crystal; symmetry; functional; remark; result
hexagonal Ge5C; No. 189; DFT-LDA; without LO-TO splitting; highest phonon wavenumber at q = 0 (without LO–TO splitting) 883 cm⁻¹
berlinite aluminium orthophosphate; -; r2SCAN meta-GGA; -; calculated smallest direct gap 6.361 eV